Calculated properties

the reaction N2H4* → NH2NH* + H* on Ru(0001) precovered with 1.3 chd per nm², 1.59 nm² cell, chd: 1,3-cyclohexadiene by optB88-vdW//rev-vdW-DF2 (remark: the same calculation in rev-vdW-DF2 missed its lab check on clean surfaces' barriers; the search may have missed a lower arrangement of the layer; the clean surface's cell may differ in width) -> TS energy shift, covered minus clean surface, gas-referenced 0.25 eV
reaction (CH3)2NNH2* → CH3N(CH2)NH2* + H* on Ir(111) precovered with 1.9 hfac per nm², 1.61 nm² cell, hfac: hexafluoroacetylacetonate by rev-vdW-DF2 (remark: this method missed its lab check on clean surfaces' barriers; the clean surface's cell may differ in width) -> TS energy shift, covered minus clean surface, gas-referenced -0.28 eV
reaction Rh(EtCp)(cod)* → Rh(cod)* + (EtCp)* on Rh(211) precovered with 7.3 CO per nm², 1.78 nm² cell, cod: 1,5-cyclooctadiene by r2SCAN+rVV10//rev-vdW-DF2 (remark: the same calculation in rev-vdW-DF2 missed its lab check on clean surfaces' barriers; the clean surface was searched harder than the layer; the slab's lower magnetic state isn't used) -> TS energy shift, covered minus clean surface, gas-referenced 1.39 eV
formation of 2 H* from surface-bound H2 on the (110) facet of Mo with CH2CHCHCH2 already adsorbed at an areal density of 1.8 nm⁻², periodic surface cell of 1.12 square nanometres by rev-vdW-DF2 (remark: this method missed its lab check on clean surfaces' barriers; the layer has a lower arrangement that the search missed; the clean surface's value is doubtful) -> TS energy shift, covered minus clean surface, gas-referenced 0.02 eV